Calculated properties

trigonal HfS2(0001) grown on anti-Ruddlesden-Popper Na4OI2(001)
functional: r²SCAN+rVV10 with HSE06 band edges
VBO (HfS2 − Na4OI2): -0.923 eV
CBO (HfS2 − Na4OI2): -2.80 eV

bilayer with MgBr2 on top of Bi2Te2S
functional: r²SCAN+rVV10 with HSE06 band edges
remark: this method failed a lab check: barrier for holes
VBO (Bi2Te2S − MgBr2): 2.41 eV